Compound	System	Method	Remark	Estimated outward kinetic energy Ek retained by the gallium atom after ejection by a recoil of 20.55 eV [eV]	Estimated outward kinetic energy Ek retained by the gallium atom after ejection by a recoil of 22.03 eV [eV]	Estimated outward kinetic energy Ek retained by the gallium atom after ejection by a recoil of 24.84 eV [eV]
clean β-Ga₂O₃ (010) surface after reconstruction	recoil ejection of Ga from the surface, 50° off-normal (outward) kick at a random open azimuth on the Ga atom 0.29 Å under the highest atom, 4-fold Ga-O bonded to the surface, 1.37 nm² surface cell at 0 K	r²SCAN molecular dynamics	not checked against measurements	0.18	0.91	2.21